Computed values

Sr5Pd2In (I4/mcm), (101) face, terminated by Sr over Pd; r²SCAN; WF 2.50 eV
Sc6AsS5 (C2/m); r²SCAN; formation enthalpy -2.03 eV/atom
BaSn0.5Zr0.5(PO4)2 (C2/m), configurationally random alloy; r²SCAN; average first-neighbour Sn–O interatomic distance 2.04 Å; average first-neighbour Zr–O interatomic distance 2.08 Å
chalcopyrite BeSnAs2 (I-42d), As on Sn's site, in the growth that favours it most; r2SCAN with HSE06 band edges; E_form at the VBM (q = +1) 0.39 eV; E_form at the VBM (q = 0) 0.93 eV
monoclinic MnSb2S4, (100) face, terminated by Sb over 2 S, from the bulk band edges; r2SCAN+rVV10; ionisation energy 4.29 eV
α-quartz SiO2 (P3221), Ge_i migration, charge state 0; r²SCAN (remark: r2SCAN's barrier changed by +0.38 eV from the smaller supercell to the larger, so it may not be converged in the cell's size; The lowest form's or the saddle's largest moves, in the smaller cell and then in HSE06, add up to over 0.8 Å, so HSE06's value is less sure); barrier to migration in the [0 0 1] direction 1.06 eV; upper-bound estimate of the three-dimensional migration energy barrier 1.29 eV
Sr3Cu2Sc2O5S2 (I4/mmm), (103) surface, ending in ScO (out of CuScO2) over O, from the bulk band edges; r²SCAN; E_vac − E_CBM 1.18 eV
KNaNdTaO5 (P4/nmm), Ba-for-K substitution, in the growth environment that most promotes this defect; r2SCAN with HSE06 band edges (remark: further charges may be stable); E_form at the VBM (q = +1) -3.31 eV